DFT results

With r2SCAN, we obtain for AgMgBeAlTe4 (I-4) (temperature: 300, carriers: holes, doping: 19) an AMSET peak σS² along the most favorable axis divided by σS² along the least favorable axis at equal p-type doping and 300 K of 1.2, a peak p-type ZT at 300 K with an assumed lattice thermal conductivity of 0.40, a deformation potential constant for holes of 1.1 eV, a clamped-ion permittivity ε∞ used for AMSET transport calculations of 6.7, an εs (AMSET input) of 8.8 and a polar phonon effective energy ħω_eff of 35 meV.
With r2SCAN, we obtain for Al₂GeO₅ (Cmcm) (temperature: 300, carriers: holes, doping: 19) an AMSET peak σS² along the most favorable axis divided by σS² along the least favorable axis at equal p-type doping and 300 K of 1.2, a peak p-type ZT at 300 K with an assumed lattice thermal conductivity of 0.37, a deformation potential constant for holes of 1.3 eV, a clamped-ion permittivity ε∞ used for AMSET transport calculations of 3.2 and an εs (AMSET input) of 11.7.